{"formula": "GaP", "sg": "F-43m", "case": "interstitial Li at the Ga core of the perfect 60° dislocation, Burgers vector 1/2⟨110⟩, line along ⟨110⟩, glide plane (111), core structure: glide set, with a 5/7 ring and a single period, one defect per 15.4 Å of line", "xc": "r2SCAN", "nearest-neighbor distance of Li in bulk, q = +1 [Å]": 2.39, "Löwdin charge of Li in the bulk, charge state +1 [e]": 0.77}
{"formula": "hexagonal GaN (gallium(III) nitride)", "sg": "#186", "case": "Ga-site Li at a c-type TSD, Burgers vector [0001], line along [0001], lowest core structure found, one defect per 10.4 Å of line", "xc": "r2SCAN", "nearest-neighbor distance of Li in bulk, q = -2 [Å]": 2.04, "Löwdin charge of Li in the bulk, charge state -2 [e]": 0.78}